Within MACE-MPA-0 (machine-learned potential), wurtzite-derived MgGeN$_{2}$(100) surface (film thickness 13.7 Å) is found to have a surface energy of 1.72 J/m2. Within r2SCAN, CoNi$_{2}$Si$_{6}$(100) surface in No. 71 (film thickness 7.6 Å) (remark: doubtful: it includes the strain energy of another functional's geometry) is found to have a surface energy of 1.57 J/m2. Within PET-MAD-S 1.6 (machine-learned potential), Ag$_{4}$TiS$_{4}$(100) surface in No. 121 (film thickness 8.8 Å) is found to have a surface energy of 0.56 J/m2. Within PET-OMat-S (machine-learned potential), TaVH(010) surface in No. 8 (film thickness 6.4 Å) is found to have a surface energy of 2.34 J/m2. Within PET-OMAD-S+D3(BJ) (machine-learned potential), the (110) surface of H4NBr in P-43m (5.6 Å film) is found to have a surface energy of 0.27 J/m2. The (100) surface of epsilon-Ag3Sn in Pmmn (4.8 Å film) was studied in PET-OMat-S (machine-learned potential), where its surface energy equals 0.54 J/m2. Within r2SCAN, anti-CdI2-type Ti$_{2}$O(10-10) surface (film thickness 15.5 Å) is found to have a surface energy of 2.96 J/m2. Within vdW-DF-cx, rutile-type IrO$_{2}$(100) surface (film thickness 6.7 Å) (remark: doubtful: it includes the strain energy of another functional's geometry) is found to have a surface energy of 2.42 J/m2. The (11-20) surface of Co3Ge2 in P-6m2 (3.9 Å film) was studied in PBEsol, where its surface energy equals 1.62 J/m2. Within PBE, thortveitite-type Y$_{2}$Si$_{2}$O$_{7}$(110) surface (film thickness 10.7 Å) is found to have a surface energy of 0.93 J/m2. Within MACE-MPA-0 (machine-learned potential), the (11-20) surface of InAlO3 in R3c (5.2 Å film) is found to have a surface energy of 1.12 J/m2. Within r2SCAN, Sb$_{4}$Te$_{5}$Se(010) surface in No. 8 (film thickness 4.2 Å) (remark: doubtful: it includes the strain energy of another functional's geometry) is found to have a surface energy of 0.13 J/m2.